Calculated properties

Formula	Space group	Case	Functional	Silicon heat of solution [eV]	Solution energy of Si referenced to its chemical potential at saturation [eV]	V(cell with one Si solute) − V(pristine cell) [Å³]
Nb₄GaC₂	Cmcm, No. 63	dilute Si solute	r2SCAN	-1.03	0.13	-2.0
Co₇Pt	Fm3̄m, No. 225	dilute Si solute	r2SCAN	-0.59	0.78	-0.2
Zr₂Co₃Ga	P6₃/mmc, No. 194	dilute Si solute	r2SCAN	-1.63	0.18	-3.0
Ti₈CN₂	C2/m, No. 12	dilute Si solute	r2SCAN	0.86	3.00	8.2
Ir3B2	Fdd2	dilute Si solute	r2SCAN	-0.41	1.29	7.6
ordered Hf₀.₈Zr₀.₂N	I4/m, No. 87	dilute Si solute	r2SCAN	2.36	3.27	13.9
rock-salt HfN	Fm-3m	dilute Si solute	r2SCAN	2.62	3.81	13.8
HfTa₅C₅	C2/m, No. 12	dilute Si solute	r2SCAN	3.10	3.81	10.4
Nb3AlC	Cmcm	dilute Si solute	r2SCAN	-1.62	0.11	-3.7
Co₂Ir	Cm, No. 8	dilute Si solute	r2SCAN	-0.91	0.79	0.4
Zr₆CN	P3̄1c, No. 163	dilute Si solute	r2SCAN	-0.69	1.79	13.4
Hf₆CN₂	P3̄1m, No. 162	dilute Si solute	r2SCAN	0.39	2.54	10.7